RPBE//rev-vdW-DF2 predicts that dissociation of adsorbed Ta(C2H5)(CH3)3Cl into Ta(C2H4)(CH3)3Cl* and H* on Al-terminated Al3Ta(110) (remark: the barrier may be far too high, as the path may not begin at the reactant's lowest pose; further bonds break past the saddle) has an ETS − EIS, with the adsorbed reactant as initial state of 0.88 eV.
RPBE//rev-vdW-DF2 predicts that the elementary step SiCl(CH3)2* + * → Si(CH3)2* + Cl* on Ni(111) has an ETS − EIS, with the adsorbed reactant as initial state of 0.10 eV.
RPBE//rev-vdW-DF2 predicts that Rh(CH3CH(CH2)CH3)(PF3)2* → Rh(PF3)2* + CH3CH(CH2)CH3* on the Al/Rh-terminated RhAl(110) surface has an ETS − EIS, with the adsorbed reactant as initial state of 0.65 eV.
RPBE//rev-vdW-DF2 predicts that the elementary step N(CH3)3* + * → CH3N(CH2)CH3* + H* on Rh(111) has an ETS − EIS, with the adsorbed reactant as initial state of 0.84 eV and an energy of the activated complex relative to the reactant in the gas phase of 0.74 eV.
RPBE//rev-vdW-DF2 predicts that dissociation of adsorbed CH2CHCHC into CHCHCHC* and H* on Si-terminated Mo3Si(110) has an ETS − EIS, with the adsorbed reactant as initial state of 0.94 eV.
r²SCAN+rVV10//rev-vdW-DF2 predicts that the reaction Ru(dmpd)* → Ru(CH3C(CH)CHC(CH2)CH3)* + H* on Ru(10-15) (dmpd: 2,4-dimethylpentadienyl) (remark: the same calculation in rev-vdW-DF2 missed its lab check) has an ETS − EIS, with the adsorbed reactant as initial state of 0.87 eV.
RPBE//rev-vdW-DF2 predicts that dissociation of cyclo[CH2CH2CH2CH2CH2]* into cyclo[CH2CH2CH2CH2CH]* and H* on Si-terminated C54-TiSi2(111) (remark: the reactant is unbound in this method, so this means little) has an ETS − EIS, with the adsorbed reactant as initial state of 1.75 eV.
r²SCAN+rVV10//rev-vdW-DF2 predicts that the bond-breaking step that turns adsorbed CHNH2 into adsorbed CNH2 plus hydrogen adatom on Hf/N-terminated HfN(100) (remark: the same calculation in rev-vdW-DF2 missed its lab check; the program warned about an electronic state) has an ETS − EIS, with the adsorbed reactant as initial state of 1.31 eV.
rev-vdW-DF2 gives the reaction Al(CH3CH(CH2)CH3)2(CH2CHCH2)* → Al(CH3CH(CH2)CH3)(CH2CHCH2)* + CH3CH(CH2)CH3* on Al/Ni-terminated NiAl(110) (remark: this method missed its lab check; the barrier may be far too high, as the path may not begin at the reactant's lowest pose) an ETS − EIS, with the adsorbed reactant as initial state of 0.39 eV and an energy of the activated complex relative to the reactant in the gas phase of -1.20 eV.
r²SCAN+rVV10//rev-vdW-DF2 gives the formation of CH3C(O)CHC(CH2)O* and H* from acac* on the Cu(111) slab (acac: acetylacetonate) (remark: the same calculation in rev-vdW-DF2 missed its lab check) an ETS − EIS, with the adsorbed reactant as initial state of 1.05 eV.
r²SCAN+rVV10//rev-vdW-DF2 gives the reaction Ir(CH2CHCH2)(CO)2* → Ir(CO)2* + CH2CHCH2* on Ir(111) (remark: the same calculation in rev-vdW-DF2 missed its lab check) an ETS − EIS, with the adsorbed reactant as initial state of 0.92 eV.
rev-vdW-DF2 gives the reaction CH3CCHCCH2* → CH3CCHCCH* + H* on Ni/Si-terminated NiSi(111) (remark: this method missed its lab check) an ETS − EIS, with the adsorbed reactant as initial state of 1.01 eV.
RPBE//rev-vdW-DF2 predicts that the splitting of surface-bound AlH(N(CH3)2) into surface-bound AlH and N(CH3)2 fragments on the Al-terminated (100) face of RuAl has an ETS − EIS, with the adsorbed reactant as initial state of 1.05 eV.
r²SCAN+rVV10//rev-vdW-DF2 gives the reaction CH3CO* → CH3* + CO* on Ni-terminated δ-Ni2Si(100) (axes b < a < c) (remark: the same calculation in rev-vdW-DF2 missed its lab check) an ETS − EIS, with the adsorbed reactant as initial state of 0.93 eV.
r²SCAN+rVV10//rev-vdW-DF2 gives Si3H8(ads) → SiH3SiHSiH3(ads) + H(ads) on Si-terminated PtSi(011) (axes b < a < c) (remark: the same calculation in rev-vdW-DF2 missed its lab check) an ETS − EIS, with the adsorbed reactant as initial state of 0.09 eV and an energy of the activated complex relative to the reactant in the gas phase of -0.43 eV.
rev-vdW-DF2 predicts that the reaction C2H4* → CH2CH* + H* on Al-terminated γ-TiAl(110) (remark: this method missed its lab check) has an ETS − EIS, with the adsorbed reactant as initial state of 0.33 eV and an energy of the activated complex relative to the reactant in the gas phase of 0.03 eV.
rev-vdW-DF2 predicts that the reaction Ir(Me-amd)* → Ir(CH3NC(CH2)NCH3)* + H* on Si-terminated IrSi(011) (axes b < a < c) (Me-amd: N,N'-dimethylacetamidinate) (remark: this method missed its lab check) has an ETS − EIS, with the adsorbed reactant as initial state of 1.26 eV.
optB88-vdW//rev-vdW-DF2 predicts that the SiCl3N(CH3)2* ⟶ N(CH3)2* + SiCl3* dissociation on the mixed Ru/Si-terminated (110) facet of RuSi (CsCl type) (remark: the same calculation in rev-vdW-DF2 missed its lab check; only an estimate, as no saddle converged) has an ETS − EIS, with the adsorbed reactant as initial state of 1.20 eV and an energy of the activated complex relative to the reactant in the gas phase of 0.38 eV.
rev-vdW-DF2 gives the reaction AlH2(N(CH3)2)* → AlH(N(CH3)2)* + H* on Al-terminated θ-CuAl2(001) (remark: this method missed its lab check) an ETS − EIS, with the adsorbed reactant as initial state of 0.75 eV and an energy of the activated complex relative to the reactant in the gas phase of -1.52 eV.
rev-vdW-DF2 predicts that the NiSi2(111) surface reaction SiH2N(C(CH3)(NCH(CH3)2))(CH(CH3)2) → iPr-amd + SiH2 (Si termination, all species adsorbed) (iPr-amd: N,N'-diisopropylacetamidinate) (remark: this method missed its lab check) has an ETS − EIS, with the adsorbed reactant as initial state of 0.75 eV.
RPBE//rev-vdW-DF2 predicts that the reaction Ti(N(CH3)2)2(NH2)(Cp)* → Ti(N(CH3)2)2Cp(NH)* + H* on N/Ti-terminated TiN(100) has an ETS − EIS, with the adsorbed reactant as initial state of 1.20 eV.
r²SCAN+rVV10//rev-vdW-DF2 predicts that the elementary step CNH2* + * → CNH* + H* on Mo(321) (remark: the same calculation in rev-vdW-DF2 missed its lab check) has an ETS − EIS, with the adsorbed reactant as initial state of 1.01 eV.
rev-vdW-DF2 predicts that dissociation of H from adsorbed AlH2(N(CH3)3), leaving AlH(N(CH3)3)* with H* also adsorbed, on the Al/Ir-terminated (110) facet of IrAl (remark: this method missed its lab check; a bond is so stretched that an adsorbate may be little more than its pieces) has an ETS − EIS, with the adsorbed reactant as initial state of 0.20 eV.
RPBE//rev-vdW-DF2 gives the reaction OOH* → OH* + O* on W(110) (remark: the saddle is mainly another motion than the bond's breaking) an ETS − EIS, with the adsorbed reactant as initial state of 0.01 eV.